Computed values

compound	space group	method	volume [Å^3/atom]
HfTiPt2Se8	C2	PET-OMAD-S+D3(BJ) (machine-learned potential)	20.2